At the DFT (LDA) level, CdAg$_{2}$SnTe$_{4}$ (#121) shows a lowest optical-branch frequency at the BZ center (negative for an imaginary mode) of 29.68 cm^-1.
At the DFT-PBEsol level, Ge3Si11 (R3m) shows a conduction-band effective mass of 0.26 m₀.
According to DFT-PBEsol, Sr$_{2}$MgCu (#99) (cell parameters taken from Sr$_{2}$MgAg) (remark: doubtful) has an average Fermi velocity of 4.578 10⁵ m/s.
At the BEEF-vdW level, K$_{2}$TeCl$_{4}$ (#139) shows a lowest optical-branch frequency at the BZ center (negative for an imaginary mode) of 52.17 cm^-1.
According to vdW-DF-cx+U, InCrO$_{2}$ (#166) has a net magnetization of 0.8 μ_B/atom.
According to r²SCAN+D3(BJ), CsAgO$_{2}$ (#15) has a theoretical energy gap of 1.6 eV.
According to PET-OMAD-S (machine-learned potential), AlB3N4 (P-43m) (-3% uniaxial strain along [111]) has a mean atomic volume of 7 Å³ per atom.
At the r²SCAN+rVV10+SOC level, InGeI$_{2}$Br (#8) shows an enthalpy of formation of -0.7 eV atom⁻¹.